Computed values

With r2SCAN, we obtain for Ag9Cu3V4O16 (P1) a crystallographic density Dx of 6.15 g/cm³, an energy relative to competing phases of 30 meV atom⁻¹ and a cohesive energy of 4.48 eV per atom.

With r2SCAN, we obtain for MoGe2 (Pnma) a crystallographic density Dx of 8.49 g/cm³, an energy relative to competing phases of -78 meV atom⁻¹, a cohesive energy of 4.60 eV per atom and a DOS at EF of 0.10 per eV per atom. In experiments on MoGe2 (β, MoSi2 type, I4/mmm), the density is 8.91 g/cm³ (X-ray).